compound	space group	system	method	magnetic moment per atom [μB per atom]
ScNiCoIn	F-43m	-	DFT-HSE06	0.33
FeCu4S4	I-42m	+1% uniaxial strain along [001]	DFT-r2SCAN	0.44
orthorhombic ordered MnFeHf0.5Zr0.5Si2	C222, #21	strained +1.8% in shear between [010] and [001]	SOGGA	0.77
tetragonal MgMoNi2C	P4/mmm, #123	at the lattice parameters of MgFeNi2C	DFT-PBEsol	0.20